Computed values

- ScZrS(100) surface (P4/nmm), 7.2 Å film: DFT (r2SCAN) density of states within about 0.2 eV of the Fermi level 1.063 states/eV per atom
- V4CrMn (P4/mmm), (110) surface, 6.1 Å film: HSE12s density of states within about 0.2 eV of the Fermi level 1.073 states/eV per atom
- VPtSe₃Te (Pm): rVV10 density of states within about 0.2 eV of the Fermi level 0.327 states/eV per atom, spin polarisation near the Fermi level 48.63 %, largest spin moment on one atom 1.115 μB
- SrZrPt₂ (P4/mmm): DFT (r2SCAN) density of states within about 0.2 eV of the Fermi level 0.523 states/eV per atom, mean Fermi velocity 4.996 10⁵ m/s